Ruddlesden-Popper Ba2O4Sn in I4/mmm, tetragonal, free carriers (electrons) / r²SCAN + spin-orbit coupling / Seebeck coefficient S at T = 900 K and doping concentration 1e+18 cm⁻³: -523 uV/K / Seebeck coefficient S at T = 900 K and doping concentration 1e+19 cm⁻³: -327 uV/K / Seebeck coefficient S at T = 900 K and doping concentration 1e+20 cm⁻³: -150 uV/K
CuGa5O8 in F-43m, cubic, calculated at 600 K / DFT (r2SCAN) / median mean free path of heat-carrying phonons: 5.5 nm / median heat-carrier speed: 3.0 km s⁻¹ / median relaxation time of heat-carrying phonons: 1.8 ps